First-principles data

wurtzite AlN [P63mc], Ag on Al's site, charge 0, spin 1, about C1 symmetry, nucleus: Al with 4 N at 1.88 to 1.90 Å, 4.59 Å from the atom with the most spin; HSE06 (remark: the isotropic part lacks core polarization); smallest-magnitude principal component of A(²⁷Al) -6.78 MHz; intermediate-magnitude principal component of A(²⁷Al) -7.60 MHz; principal ²⁷Al hyperfine coupling of largest magnitude -8.05 MHz
single Si vacancy in the near-interface region of Si3N4 on (001)-oriented Si, 3.8 Å into the Si from interface 1, at a site bonded to 4 Si; TASK (remark: one site in one model; shallow levels aren't counted; the defect moves or rebonds away from this site; includes a wider rearrangement of the stack; the carrier is trapped on other atoms nearby; its rebonding leaves an atom further out short of a bond); preferred charge state for a Fermi level at the Si valence-band edge 1 e; q(E_F = E_C), Si -2 e
amorphous In-Ga-Zn oxide (In:Ga:Zn = 3:2:1), In atom (bonded to 6 O; to 5 O without the defect; 2.52 Å from the defect) at interstitial H (charge +1; as a hydroxyl; nearest metals In at 2.5 Å, Zn at 2.5 Å, Zn at 2.8 Å, In at 2.9 Å and In at 3.0 Å); LAK on r²SCAN geometries (remark: such values missed their lab check, which had only other elements; a learned potential made the glass); C_Q (e²qQ/h) of ¹¹⁵In 175 MHz
gaseous RhFCl2, name: dichlorofluororhodium; G0W0@ωB97X-D3(BJ)//ωB97X-D3(BJ) (remark: not checked against measurements); BE of occupied level 13 (levels counted from the highest, degeneracies grouped) 13.8 eV; BE of occupied level 14 (levels counted from the highest, degeneracies grouped) 13.9 eV; BE of occupied level 15 (levels counted from the highest, degeneracies grouped) 14.2 eV; BE of occupied level 16 (levels counted from the highest, degeneracies grouped) 14.2 eV; BE of occupied level 17 (levels counted from the highest, degeneracies grouped) 14.5 eV; BE of occupied level 18 (levels counted from the highest, degeneracies grouped) 14.8 eV